the reaction MoOI4* → MoOI3* + I* on Mo(321) by RPBE//rev-vdW-DF2 → activation barrier from the adsorbed reactant 0.21 eV, energy of the transition state relative to the gas-phase reactant -5.64 eV
Si₂N₂O in #36, point defect Ti_Si, in its lowest form at each charge by DD-r²SCAN (remark: not checked against measurements) → lowest principal value of the elastic dipole (positive if it expands the crystal) (charge 0) 4.6 eV, middle principal value of the elastic dipole (positive if it expands the crystal) (charge 0) 9.0 eV, highest principal value of the elastic dipole (positive if it expands the crystal) (charge 0) 10.6 eV
a-InGaZnO₄, O atom (bonded to 4 Zn; 3.04 Å from the defect) at interstitial H (charge +1; as a hydroxyl; nearest metals Zn at 2.4 Å, In at 2.7 Å, In at 2.9 Å, Zn at 2.9 Å and In at 2.9 Å) by LAK on r²SCAN geometries (remark: such values missed their lab check; a learned potential made the glass; includes a lasting rearrangement of the glass) → quadrupole coupling C_Q of ¹⁷O 2.29 MHz
gas-phase dissociative ionization e⁻ + IrMeF2 → IrMeF + F⁺ + 2 e⁻ by PBE0-D3(BJ)//ωB97X-D3(BJ) (remark: not checked against measurements; a ground state's spin is unsure) → thermochemical threshold energy at 0 K 21.95 eV
β-Si₃N₄(101̄0) slab capped with 4.5 NH₂/nm² and 4.5 NH/nm², etch step (*N)3Si(NH2) + HF(g) → (*N)3SiF + NH3(g) (HF replacing NH2), 1.32 nm² cell by r²SCAN+rVV10 → highest occupied level of the slab (before the step, relative to vacuum) -4.84 eV, lowest unoccupied level of the slab (before the step, relative to vacuum) -0.72 eV, highest occupied level of the slab (after the step, with any gaseous product gone, relative to vacuum) -4.98 eV, lowest unoccupied level of the slab (after the step, with any gaseous product gone, relative to vacuum) -0.74 eV
reaction CNH2* → CNH* + H* on hexagonal MoSi2(10-11) by non-spin-polarized r²SCAN+rVV10//rev-vdW-DF2 in VASP (remark: the same calculation in rev-vdW-DF2 missed its lab check; these minima needn't be the lowest) → forward barrier from the local minimum just before the transition state 1.085 eV, reverse barrier from the local minimum just after the transition state 0.118 eV
individual Bi atom on a free-standing 1H-WS₂ membrane with a single-atom W vacancy by HSE06+rVV10 on r²SCAN+rVV10 geometries (remark: not checked against measurements; leaving the opening costs more) → barrier to pass through the sheet from its deepest site 2.42 eV
the gas-phase dissociation SiHBrI⁺ → SiHBr⁺ + I by ωB97M-V//ωB97X-D3(BJ) (remark: not checked against measurements) → dissociation energy at 0 K 3.28 eV
adsorbed Ru(C₂H₅) on Ru(0001) by RPBE//rev-vdW-DF2 (remark: the same calculation in rev-vdW-DF2 missed its lab check) → formation energy (against Ru(s), CH4(g) and H2(g)) 2.46 eV
ZrO₂ with tantalum on 12.5% of its cation sites and charge-compensating vacancies on 3.12% of its cation sites, in the polar orthorhombic Pca2_1 phase, stress-free, one quasi-random Zr27Ta4O64 cell, lowest unconstrained path found for polarization reversal in 32 formula units by DFT-PBEsol (remark: not checked against measurements) → switching barrier 31.6 meV per formula unit
HfO₂ (amorphous), reaction Hf-O + CH3OH → Hf-OCH3 + H-O of one molecule with one Hf-O bond, at one 2.25 Å bond picked for a low product, with the attacked Hf bonded to 6 O, and the leaving O to 3 Hf at angles of 106° and 140° to the bond, before the molecule comes by r²SCAN+rVV10 (remark: a learned potential made the glass) → Bader charge of the attacked Hf 2.63 e, Bader charge of the leaving O -1.28 e
CF₂ adsorption on Ge(100)-2×1 with a single Cl on each atom of every dimer, coverage 0.78 per nm², reacted: its C on 2 Ge, inserted into a surface bond, and in the surface 1 Ge-Ge bond opened by r²SCAN+rVV10 (remark: not checked against measurements; other products may be lower) → reactive adsorption energy from the gas (negative if exothermic) -2.01 eV